{"formula": "InAlGa3PAs4", "sg": "Cm", "xc": "PBEsol", "orientationally averaged effective hole mass (harmonic average) [mₑ]": 0.112, "maximum zone-centre phonon frequency ω_max of the modelled cell [cm-1]": 406.3, "enthalpy of mixing ΔH_mix from the Cm end members InAl4PAs4 and InGa4PAs4 [meV atom⁻¹]": -1.985}
{"formula": "Ga5NAs4", "sg": "I-4m2", "xc": "r²SCAN+D4+SOC", "orientationally averaged effective hole mass (harmonic average) [mₑ]": 0.085}
{"formula": "Mg3Se2Te", "sg": "I-4m2", "xc": "vdW-DF-C09", "orientationally averaged effective hole mass (harmonic average) [mₑ]": 0.764}
{"formula": "HfSi2GeO8", "sg": "Cmm2", "xc": "PBEsol", "orientationally averaged effective hole mass (harmonic average) [mₑ]": 1.706, "Hill-averaged shear modulus GH [GPa]": 143.9, "VRH-averaged elastic modulus E [GPa]": 361.7, "ν_VRH": 0.257, "polycrystalline longitudinal elastic wave velocity vl [km/s]": 8.269}
{"formula": "La2TaNbSe8", "sg": "C2", "xc": "BEEF-vdW", "remark": "doubtful: the gap is so narrow that the bands may be inverted", "orientationally averaged effective hole mass (harmonic average) [mₑ]": 0.340}
{"formula": "SbGaSSe2", "sg": "R3m", "xc": "rVV10", "remark": "doubtful", "orientationally averaged effective hole mass (harmonic average) [mₑ]": 0.768}
{"formula": "MgSbAs", "sg": "I2_12_12_1", "xc": "rMS-RPBEl", "orientationally averaged effective hole mass (harmonic average) [mₑ]": 0.299, "enthalpy of mixing ΔH_mix from the I4122 end members MgAs2 and MgSb2 [meV atom⁻¹]": 4.091}
{"formula": "Sr2SnO2Se2", "sg": "C2/m", "xc": "r²SCAN+D3(BJ)-ATM", "orientationally averaged effective hole mass (harmonic average) [mₑ]": 0.907}